| formula | space group | theory | remark | energy of mixing ΔE_mix (reference states: RbNaMg₂As₂ and RbNaZn₂As₂, both in space group P4mm) [meV/atom] |
|---|---|---|---|---|
| Rb2Na2MgZn3As4 | Fmm2 | rev-vdW-DF2 | doubtful: it includes the strain energy of another functional's geometry | -0.519 |
| ordered Rb₀.₅Na₀.₅Mg₀.₅Zn₀.₅As | Pmm2, #25 | rev-vdW-DF2 | doubtful: it includes the strain energy of another functional's geometry | -4.569 |